{"compound": "K3CeTa2O9", "space_group": "P-3m1", "method": "r²SCAN", "plasma energy [eV]": 1.43, "root-mean-square Fermi velocity [×10⁵ m/s]": 1.74, "resistivity–mean free path product (ρλ) [×10⁻¹⁶ Ω m²]": 44.6, "ħω_p,min [eV]": 1.28, "highest plasma frequency ωp in any direction [eV]": 1.50, "resistivity scaling figure of merit ρλ for the best axis [×10⁻¹⁶ Ω m²]": 41.0}
{"compound": "Ca2LaSbN", "space_group": "P4/mmm", "method": "r²SCAN", "ε″ (interband, 3 eV)": 7.1, "ε″ (interband, 5 eV)": 6.6}
{"compound": "BaCd2AsP", "space_group": "P3m1", "method": "r2SCAN+rVV10 shifted to the HSE06 gap", "static refractive index n(0)": 3.24, "ε∞": 10.5, "n at 589 nm": 3.90, "optical birefringence (λ → ∞)": 0.098, "birefringence at 589 nm": 0.071, "photon energy hν at the 1 per micron onset of direct absorption [eV]": 1.32}
{"compound": "LaY2Bi3", "space_group": "Immm", "method": "r2SCAN+rVV10", "number of electrons in occupied 5d states per La atom": 2.0, "number of electrons in occupied 4f states per La atom": 0.2, "lanthanum 4f band centre (filled states only, Fermi level at zero) [eV]": -1.37, "number of electrons in occupied 4d states per Y atom": 1.9, "number of electrons in occupied 6s states per Bi atom": 1.6, "bismuth 6s band centre (filled states only, Fermi level at zero) [eV]": -10.60}
{"compound": "CsRbTl2Br8", "space_group": "I-4", "method": "r2SCAN+rVV10", "formation energy from the elements [eV/atom]": -1.1}
{"compound": "Zr2Ni2Rh4B", "space_group": "I4/mmm", "method": "r²SCAN", "atomic volume [Å^3/atom]": 14}
{"compound": "BaZnAsH", "space_group": "P3m1", "method": "r²SCAN", "electron effective mass in the ab plane [m0]": 0.14, "effective electron mass in the c direction [m0]": 1.9}
{"compound": "Mg2ZrNi", "space_group": "P4mm", "method": "r²SCAN", "unscreened Drude plasma energy [eV]": 4.74, "minimum Drude plasma frequency over polarization directions [eV]": 4.08, "ħω of the lowest plasmon [eV]": 13.06, "percentage of solar radiation absorbed by an opaque slab [%]": 41, "daylight transmittance of a 10 nm film [%]": 26, "width of the hyperbolic region [eV]": 0.00}
{"compound": "BaAg2VSe3S", "space_group": "P1", "method": "r2SCAN+rVV10", "second-order elastic constant C44 [GPa]": 13.7, "second-order elastic constant C55 [GPa]": 14.8, "second-order elastic constant C66 [GPa]": 19.5, "second-order elastic constant C14 [GPa]": 3.7, "second-order elastic constant C15 [GPa]": -3.1, "second-order elastic constant C16 [GPa]": -5.9}
{"compound": "ordered SrMg1.5Zn0.5Sn2", "space_group": "P-4m2", "method": "r²SCAN", "CIE 1976 lightness": 77, "CIELAB a* (+ red, − green)": -3, "b*": -7, "CIELAB chroma C*": 7}
{"compound": "Na3Ag2Sn4", "space_group": "C2/m", "method": "r²SCAN", "atomic volume [Å^3/atom]": 25}
{"compound": "Cu2NiBS4", "space_group": "I-4", "method": "r²SCAN", "plasma energy [eV]": 0.81, "root-mean-square Fermi velocity [×10⁵ m/s]": 1.50, "resistivity–mean free path product (ρλ) [×10⁻¹⁶ Ω m²]": 125, "ħω_p,min [eV]": 0.63, "highest plasma frequency ωp in any direction [eV]": 0.89, "resistivity scaling figure of merit ρλ for the best axis [×10⁻¹⁶ Ω m²]": 112}
{"compound": "CuSbTeO6", "space_group": "P-31c", "method": "r2SCAN+U", "number of electrons in occupied 3d states per Cu atom": 9.8, "copper 3d band centre (filled states only, Fermi level at zero) [eV]": -0.69, "number of electrons in occupied 5s states per Sb atom": 0.8, "antimony 5s band centre (filled states only, Fermi level at zero) [eV]": -10.27, "number of electrons in occupied 5p states per Sb atom": 1.1, "antimony 5p band centre (filled states only, Fermi level at zero) [eV]": -6.87}
{"compound": "Sr2GaGe", "space_group": "Amm2", "method": "r²SCAN", "unscreened Drude plasma energy [eV]": 2.19, "minimum Drude plasma frequency over polarization directions [eV]": 0.89, "ħω of the lowest plasmon [eV]": 11.72, "interband threshold energy Eib [eV]": 0.44, "percentage of solar radiation absorbed by an opaque slab [%]": 57, "daylight transmittance of a 10 nm film [%]": 29}
{"compound": "VMo15", "space_group": "Cmmm", "method": "r²SCAN", "volume-normalized absorption cross section of a small nanosphere in water (400–700 nm) [μm²/μm³]": 9.1, "volume-normalized absorption cross section of a small nanosphere in water (700–1350 nm) [μm²/μm³]": 4.2}
{"compound": "C8H32N4O16P4", "space_group": "P-1", "method": "r2SCAN+rVV10", "number of electrons in occupied 2p states per C atom": 2.9, "C 2p-band center vs. VBM (occupied states) [eV]": -4.41, "number of electrons in occupied 1s states per H atom": 0.5, "H 1s-band center vs. VBM (occupied states) [eV]": -5.10, "number of electrons in occupied 3p states per P atom": 1.2, "P 3p-band center vs. VBM (occupied states) [eV]": -5.21}
{"compound": "CIF3", "space_group": "Cmce", "method": "r2SCAN+rVV10", "EFG tensor eigenvalue Vzz for C [×10²¹ V/m²]": -2.09, "EFG asymmetry (C)": 0.01, "EFG tensor eigenvalue Vzz for I [×10²¹ V/m²]": 120, "EFG asymmetry (I)": 0.06, "magnitude of the I quadrupole coupling constant [MHz]": 1993, "highest zero-field quadrupole resonance frequency of the I nuclei [MHz]": 598}
{"compound": "Hf6In2Al", "space_group": "P-62m", "method": "r²SCAN", "EFG tensor eigenvalue Vzz for In [×10²¹ V/m²]": 18.8, "EFG asymmetry (In)": 0.00, "magnitude of the In quadrupole coupling constant [MHz]": 351, "highest zero-field quadrupole resonance frequency of the In nuclei [MHz]": 58.4, "EFG tensor eigenvalue Vzz for Al [×10²¹ V/m²]": 1.63, "EFG asymmetry (Al)": 0.00}
{"compound": "InIrSe3", "space_group": "R-3", "method": "r2SCAN shifted to the HSE06 gap", "calculated absorption onset energy minus bandgap [eV]": 0.09, "photon energy hν at the 10 per micron onset of direct absorption [eV]": 1.84, "direct absorption coefficient at 589 nm [per μm]": 31, "theoretical maximum power conversion efficiency of a 0.5 μm thick solar cell from direct absorption [%]": 29.6}
{"compound": "Hf3Zn2In", "space_group": "P4/mmm", "method": "r²SCAN", "remark": "metallic, and in good metals electrons carry most of the heat", "carrier thermal conductivity at 300 K according to the Wiedemann–Franz law [W m-1 K-1]": 20, "bulk/shear modulus ratio": 2.40, "compressional wave velocity [km/s]": 3.93, "transverse speed of sound [km/s]": 2.03, "mean sound speed [km/s]": 2.28, "θD [K]": 254, "minimum phonon thermal conductivity [W m-1 K-1]": 0.63}
{"compound": "Rh2Si", "space_group": "Fm-3m", "method": "r²SCAN", "atomic volume [Å^3/atom]": 14}
{"compound": "Ni3RhSi4", "space_group": "Pm", "method": "r²SCAN", "second-order elastic constant C44 [GPa]": 124, "second-order elastic constant C55 [GPa]": 137, "second-order elastic constant C66 [GPa]": 129, "second-order elastic constant C15 [GPa]": -3.4, "second-order elastic constant C25 [GPa]": -3.4, "second-order elastic constant C35 [GPa]": -1.5}
{"compound": "C13H9AlBCl6N", "space_group": "P-1", "method": "r2SCAN+rVV10", "effective mass of holes in a direction inclined at 10° to [110] [m0]": 1.6, "effective mass of holes in a direction inclined at 3° to [1−10] [m0]": 3.2}
{"compound": "Sr2Co3O8", "space_group": "P-1", "method": "r2SCAN+U", "E_VBM − E_VBM(opposite spin) [eV]": 0.14, "opposite-spin conduction band edge above the CBM [eV]": 0.09}
{"compound": "Zr6MoTe2", "space_group": "P-62m", "method": "r²SCAN", "average net Bader charge per Zr atom [e]": 0.90, "average net Bader charge per Mo atom [e]": -2.08, "average net Bader charge per Te atom [e]": -1.66}
{"compound": "Ga3Sn5F19", "space_group": "I4cm", "method": "HSE", "calculated band gap Eg [eV]": 5.1}
{"compound": "Rh4Zn3Ga", "space_group": "I4/mmm", "method": "r²SCAN", "volume-normalized absorption cross section of a small nanosphere in water (400–700 nm) [μm²/μm³]": 18, "volume-normalized absorption cross section of a small nanosphere in water (700–1350 nm) [μm²/μm³]": 8.3}
{"compound": "Sc3CrRu4", "space_group": "P4/mmm", "method": "r²SCAN", "average volume of scandium atoms by Bader partitioning [Å^3]": 9.8, "average volume of chromium atoms by Bader partitioning [Å^3]": 10.6, "average volume of ruthenium atoms by Bader partitioning [Å^3]": 20.9}
{"compound": "KBa2Ta3O10", "space_group": "P4/mmm", "method": "r²SCAN", "minimum tantalum–oxygen bond distance d_min [Å]": 1.76, "minimum barium–oxygen bond distance d_min [Å]": 2.77, "minimum potassium–oxygen bond distance d_min [Å]": 3.14}
{"compound": "KZnBe3F9", "space_group": "P-6c2", "method": "r2SCAN shifted to the HSE06 gap", "photon energy hν at the 1 per micron onset of direct absorption [eV]": 9.75, "calculated absorption onset energy minus bandgap [eV]": 0.96, "photon energy hν at the 10 per micron onset of direct absorption [eV]": 10.48, "direct absorption coefficient at 589 nm [per μm]": 0.00, "theoretical maximum power conversion efficiency of a 0.5 μm thick solar cell from direct absorption [%]": 0.0}
{"compound": "AgAu2F8", "space_group": "P2_1/c", "method": "r²SCAN", "bulk/shear modulus ratio": 2.07, "compressional wave velocity [km/s]": 2.38, "transverse speed of sound [km/s]": 1.29, "mean sound speed [km/s]": 1.44, "θD [K]": 176, "minimum phonon thermal conductivity [W m-1 K-1]": 0.47}
{"compound": "C9H10N4O3", "space_group": "P-1", "method": "HSE", "calculated smallest direct band-gap energy Eg,dir [eV]": 4.50, "calculated E_gap with SO coupling [eV]": 4.50}